DFT results

According to vdW-DF-cx, a neutral N interstitial defect (N_i) in In2Ni6C in P4/mmm (36-atom supercell, elemental reference states) (remark: doubtful: it includes the strain energy of another functional's geometry) has an energy of formation of 1.93 eV. According to PBEsol, a neutral O vacancy (site 2 of 4) in α-NbO2 in I41/a (48-atom cell, O-rich) (remark: doubtful: the cell isn't fully relaxed) has an energy of formation of 5.84 eV. According to rVV10, a neutral Te vacancy defect (Vac_Te) (site 5 of 5) in Mo3WSe3Te5 in P1 (24-atom supercell, elemental reference states) (remark: doubtful: it relaxed to a cell whose proportions differ from the given one's by over 8%) has an energy of formation of 2.47 eV. At the r2SCAN level, a neutral Te vacancy defect (Vac_Te) (site 3 of 4) in a sheet of ReTe2 (36-atom host supercell, Te-rich regime) shows an energy of formation of 2.45 eV. According to r2SCAN, a neutral C vacancy defect (Vac_C) in SnAuZr4C2 in P-6m2 (32-atom supercell, elemental reference states) has an energy of formation of 2.89 eV. At the PET-MAD-S 1.6 (machine-learned potential) level, a neutral Zr-on-Pd antisite in ZrPd2 in I4/mmm (27-atom cell, Zr-rich) shows an energy of formation of 0.54 eV. At the HSE06 level, a neutral Hf vacancy defect (Vac_Hf) in TiHfN2 in P6_3/mmc (32-atom supercell, elemental reference states) (remark: doubtful: it includes the strain energy of another functional's geometry) shows an energy of formation of 4.20 eV. At the PET-MAD-S 1.6 (machine-learned potential) level, a neutral Te-on-S antisite (site 2 of 2) in Cd6S2SeTe3 in P3m1 (36-atom cell, from the pure elements) shows an energy of formation of 0.32 eV. At the HSE06 level, a neutral Zn vacancy defect (Vac_Zn) in ZnSnGe2O6 in R3 (40-atom supercell, elemental reference states) (remark: doubtful: it includes the strain energy of another functional's geometry) shows an energy of formation of 0.52 eV. According to HSE06, a neutral Si vacancy in ScFeSi in P4/nmm (24-atom cell, from the pure elements) (remark: doubtful: it includes the strain energy of another functional's geometry) has an energy of formation of 1.09 eV. According to SevenNet-l3i5 (machine-learned potential), neutral Ba on the In site (Ba_In) in In2BaS2Se2 in Cccm (28-atom supercell, elemental reference states) has an energy of formation of -1.45 eV. At the SevenNet-0 (machine-learned potential) level, a neutral Al vacancy (next to 1 As and 3 P) in InAlPAs in Cm (36-atom cell, from the pure elements) shows an energy of formation of 2.98 eV. At the r2SCAN level, neutral Pd on the Ag site (Pd_Ag) in Ga2AgPd2Sc in P-3m1 (36-atom supercell, elemental reference states) shows an energy of formation of -1.11 eV. At the SCAN level, a neutral F interstitial defect (F_i) in Si7CGe6 in R3 (28-atom supercell, elemental reference states) (remark: doubtful: it includes the strain energy of another functional's geometry) shows an energy of formation of -1.71 eV. According to PBEsol, a neutral Cu vacancy defect (Vac_Cu) (8-fold site) in Zn4Cu3La2Mg in P-4m2 (30-atom supercell, elemental reference states) has an energy of formation of 0.88 eV. At the HSE06 level, a neutral C vacancy defect (Vac_C) (next to 2 Nb) in Nb2Y2C3 in P-1 (35-atom supercell, elemental reference states) (remark: doubtful: it includes the strain energy of another functional's geometry) shows an energy of formation of 1.73 eV. At the SevenNet-0 (machine-learned potential) level, a neutral Zn-on-Ga antisite in Ir2ZnGa in P4/mmm (32-atom cell, from the pure elements) shows an energy of formation of 0.33 eV. At the HSE06 level, a neutral Al vacancy in CaGaAlS4 in Cmcm (56-atom cell, from the pure elements) (remark: doubtful: it includes the strain energy of another functional's geometry) shows an energy of formation of 7.01 eV. According to rVV10, neutral Ag on the Au site (Ag_Au) in Sn2InAg7Au2 in Amm2 (36-atom supercell, elemental reference states) (remark: doubtful: it includes the strain energy of another functional's geometry) has an energy of formation of 0.14 eV. At the SCAN level, a neutral Si vacancy defect (Vac_Si) (site 4 of 5) in GeSi5 in P6_3mc (48-atom host supercell, Ge-rich regime) (remark: doubtful: it includes the strain energy of another functional's geometry) shows an energy of formation of 3.05 eV. According to r2SCAN+D3(BJ), neutral Mo on the Nb site (Mo_Nb) (next to 6 Se) in MoNbSSe3 in Pmm2 (24-atom supercell, elemental reference states) has an energy of formation of 0.63 eV. At the PBEsol level, a neutral Mn vacancy in VCr2Mn in F-43m (32-atom cell, from the pure elements) shows an energy of formation of 2.96 eV. At the r2SCAN level, a neutral Al vacancy defect (Vac_Al) (site 5 of 6) in Al8P7As in Amm2 (32-atom supercell, elemental reference states) (remark: doubtful: the cell, or its vacuum, may be too small for this result) shows an energy of formation of 4.67 eV. At the r2SCAN+D3(BJ) level, a neutral Te vacancy defect (Vac_Te) (site 4 of 5) in Cd6SeTe5 in P1 (24-atom supercell, elemental reference states) shows an energy of formation of 2.79 eV.